gas-phase reaction Ir(Me-amd)3 + H2O → Ir(OH)(Me-amd)2 + HMe-amd, Me-amd: N,N'-dimethylacetamidinato; ωB97M-V//PBE0-D3(BJ) (remark: not checked against measurements); Gibbs free energy of reaction at 700 K and 1 bar 89 kJ mol⁻¹